Q: What does HSE06 give for Ti_Mo–V_S complex in free-standing monolayer 2H-MoS$_2$ (remark: a lower bound, as the guest's own compounds aren't counted; not checked against measurements)?
A: The Mo-rich formation energy for charge state q = 0, with titanium supplied from its hcp metal is 0.87 eV and the S-rich formation energy for charge state q = 0, with titanium supplied from its hcp metal is -0.59 eV.

Task: estimate the HSE06 result for a vanadium–vacancy pair, with V substituting for Mo and the vacancy on the Se sublattice, in free-standing single-layer 2H-MoSe$_2$ (remark: a hybrid suits the metal reservoir poorly; a lower bound, as the guest's own compounds aren't counted; not checked against measurements).
Answer: E$_f$ (q = 0, Mo-rich, μ_V = μ(bcc V)) 1.55 eV and E$_f$ (q = 0, Se-rich, μ_V = μ(bcc V)) 0.40 eV

Task: estimate the HSE06 result for F_S in free-standing monolayer 2H-WS$_2$ (remark: not checked against measurements).
Answer: neutral formation energy from F$_2$ gas and α-S 0.09 eV

Q: What does HSE06 give for Bi adatom on free-standing monolayer 2H-WSe$_2$ (remark: lacks dispersion, which matters here; not checked against measurements)?
A: The E$_f$(q = 0), referenced to bulk Bi is 2.24 eV.